Simulation summary

[HSE06 (partly with r2SCAN force constants) + T-matrix and Boltzmann transport] gallium(III) arsenide, S replacing As, defects of charge +1, ignoring scattering from mobile carriers (remark: the same calculation in r2SCAN missed its lab check on dopants that give free carriers; the defect's scattering is probably a little low): lattice contribution to the thermal conductivity at room temperature with 1 × 10¹⁷ defects per cm³ = 46.2 W/mK, κL at room temperature with 1 × 10¹⁸ defects/cm³ = 46.1 W/mK, lattice thermal conductivity κl (300 K, 1e19 defects/cm³) = 45.3 W/mK, lattice thermal conductivity κL (300 K, 1e20 defects/cm³) = 39.1 W/mK, phonon heat conductivity for 1 × 10²¹ defects per cubic centimeter at room temperature = 22.1 W/mK
[ωB97M-V//ωB97X-D3(BJ)] abstraction reaction WBr5 + H → WBr4 + HBr in the gas phase (remark: this method missed its lab check on transition metals' reaction enthalpies; strong spin-orbit coupling is left out): ΔHr(T = 298 K) = -198.2 kJ/mol, reaction free energy ΔG at 100 °C and 1 bar = -211.0 kJ/mol, reaction free energy ΔG at 200 °C and 1 bar = -213.7 kJ/mol, reaction free energy ΔG at 300 °C and 1 bar = -216.1 kJ/mol, reaction free energy ΔG at 400 °C and 1 bar = -218.1 kJ/mol
[optB86b-vdW on r2SCAN geometries] HfB2 (P6/mmm), Hf migration by the vacancy mechanism, self-diffusion, rich limits set by the pure elements or spontaneous vacancies, ignoring other compounds (remark: the same calculation in r2SCAN missed its lab check; may not be converged with the cell's size; diffusion in real samples may be far faster): activation energy of diffusion with equilibrium vacancies, Hf-rich = 11.29 eV, activation energy of diffusion with equilibrium vacancies, B-rich = 8.17 eV
[ωB97M-V//ωB97X-D3(BJ)] gaseous TaF5(PH3), name: pentafluoro(phosphine)tantalum: adiabatic minus vertical energy of the cation (relaxed cation is a loose complex of fragments) = -2.13 eV, energy change on structural relaxation of the anion after vertical electron attachment = -0.82 eV